Calculated properties

Formula, Symmetry, Case, Theory, Remark, Result
GaPtMg, No. 107, -, SCAN+rVV10, -, D(E) averaged from about 0.2 eV below to about 0.2 eV above E_F 0.262 states/eV per atom; average band velocity magnitude at E_F 8.752 10⁵ m/s
SnZnBeGeP4, No. 39, -, PBEsol+D3, doubtful: it includes the strain energy of another functional's geometry, ΔE vs. I-4 order 31.09 meV per atom
Al5Ni3PtIr, No. 99, +2.4% biaxial strain in the (001) plane, r2SCAN, -, average volume per atom 13 Å³ per atom
In2Sc2N3F3, No. 5, -, LAK, -, calculated lowest direct bandgap 2.546 eV